Calculations on cobalt monogermanide (P6_3/mmc) (relaxed from P63/mmc) with HSE06 (remark: doubtful: it includes the strain energy of another functional's geometry) yield a structural energy difference relative to the C2/m form of 70.01 meV/atom. Calculations on CaIrO3-type gallium(III) oxide with r²SCAN yield a structural energy difference relative to the C2/m form of 274.3 meV/atom. Calculations on SbSe2 (P-3m1) with PET-MAD-S 1.6 (machine-learned potential) (remark: doubtful: it includes the strain energy of another functional's geometry) yield a structural energy difference relative to the C2/m form of 51.82 meV/atom. Calculations on perovskite LuGaO3 (Pnma) with SevenNet-l3i5 (machine-learned potential) yield a structural energy difference relative to the C2/m form of -89.98 meV/atom.